We ran r2SCAN meta-GGA on tetragonal CaNi4SiP2 (#123) and found that its density of states within about 0.2 eV of the Fermi level is 0.571 states/eV per atom.

When trigonal AlBN2 (#156) (at 4 GPa) is calculated with DFT-LDA, the calculated smallest direct gap is 5.344 eV.

We ran DFT (PBEsol) on cubic Ra2ZrSnO6 (#225) (+2% biaxial strain in the (001) plane, other dimensions held) and found that its static dielectric constant is 30.1.

When monoclinic B3AlN2As2 (#8) is calculated with r2SCAN meta-GGA, the calculated band gap is 0.00 eV.

When Mg4STe3 (R3m) is calculated with r2SCAN meta-GGA, the formation energy is -1.16 eV per atom.

When FeSi2 (P4/mmm) (-2.4% biaxial strain in the (001) plane, other dimensions held) is calculated with DFT-LDA (remark: without LO-TO splitting), the highest zone-center phonon is 583 cm⁻¹.

We ran DFT-LDA on MoCr5 (C2/m) (remark: doubtful: it includes the strain energy of another functional's geometry) and found that its formation energy is 0.07 eV per atom.

When orthorhombic IrGa2 (#71) is calculated with LDA (VWN), the density of states within about 0.4 eV of the Fermi level is 0.416 states/eV per atom.

When trigonal SrRu2O6 (#162) (+0.8% biaxial strain in the (10-10) plane) is calculated with PET-MAD-S 1.6 (machine-learned potential), the lowest optical phonon at the zone centre (negative if imaginary) is 110.5 cm⁻¹.

We ran HSE06+D3 on GaSBr (C2/m) and found that its calculated smallest direct gap is 3.524 eV.

We ran HSE03 on rhombohedral La2PdTe (#166) and found that its elastic Debye temperature is 178.2 K.

When monoclinic HgSbOSe (#5) is calculated with MACE-MPA-0 (machine-learned potential) (remark: doubtful), the formation energy is -0.67 eV per atom.

We ran MACE-MPA-0 (machine-learned potential) on tetragonal Sc2Pd4ZnGa (#123) and found that its formation energy is -0.82 eV per atom.

When Zr2Sb (I4/mmm) is calculated with HSE06 hybrid DFT, the volume is 22.4 Å³ per atom.

When SrPtO3 (Cmcm) is calculated with r2SCAN meta-GGA (remark: without LO-TO splitting), the highest zone-center phonon is 636 cm⁻¹.

When monoclinic Pb6S5 (#12) is calculated with PET-OMat-S (machine-learned potential), the formation energy is -0.41 eV per atom.